DFT results

| formula | symmetry | system | method | result |
|---|---|---|---|---|
| Ta2N | P-3m1 | (10-10) surface, 13.4 Å film | r2SCAN | electronic density of states near the Fermi level (within about 0.2 eV) 0.541 states/eV per atom |
| GaAl2Sb3 | - | (11-20) film, about 9 Å thick ({110} on the underlying cubic axes), with P for the outermost Sb | HSE06@PBE | ionisation energy 5.3 eV |